Simulation summary

Li2NbRbS4 (I-42m) was studied in r²SCAN+rVV10 shifted to the HSE06 gap, where its ordinary refractive index at 589 nm equals 2.36 and its nc(589 nm) equals 2.40.
B2Fr2S5 (Cmcm) was studied in r²SCAN+rVV10 shifted to the HSE06 gap, where its refractive index along the a axis at 589 nm equals 2.20, its refractive index along the b axis at 589 nm equals 1.99 and its nc(589 nm) equals 1.74.
O8PuSc2Y (Cmmm) was studied in r²SCAN shifted to the HSE06 gap, where its refractive index along the a axis at 589 nm equals 2.29, its refractive index along the b axis at 589 nm equals 2.45 and its nc(589 nm) equals 2.46.
Within r²SCAN+rVV10 shifted to the HSE06 gap, CH3Cl3Te (P21/c) is found to have a n at 589 nm along the indicatrix axis 42° from the crystallographic c axis of 1.88, a refractive index along the b axis at 589 nm of 2.11 and a RI at 589 nm (vibration direction 11° from a) of 2.17.
BiP2Se6Tl (P21/c) was studied in r²SCAN shifted to the HSE06 gap+SOC, where its RI at 589 nm (vibration direction 39° from a) equals 3.74, its n at 589 nm along the indicatrix axis 15° from the crystallographic c axis equals 3.83 and its refractive index along the b axis at 589 nm equals 4.02.
ZrTeS4 (C2/m) was studied in r²SCAN+rVV10 shifted to the HSE06 gap, where its n(589 nm) nearly ⊥ bc equals 3.29, its n at 589 nm along the indicatrix axis 6° from the crystallographic c axis equals 5.21 and its refractive index along the b axis at 589 nm equals 5.21.
Within r²SCAN+rVV10 shifted to the HSE06 gap, C10H12N6O4S2 (P-1) is found to have a n at 589 nm along the indicatrix axis 42° from the crystallographic c axis of 1.55, a real part of the refractive index at 589 nm with the electric field 37° off the b axis of 1.90 and a n at 589 nm along the indicatrix axis 51° from the crystallographic c axis of 1.95.
CuGdSe3Sr (Pnma) was studied in r²SCAN+rVV10 shifted to the HSE06 gap, where its refractive index along the a axis at 589 nm equals 2.85, its refractive index along the b axis at 589 nm equals 2.89 and its nc(589 nm) equals 2.77.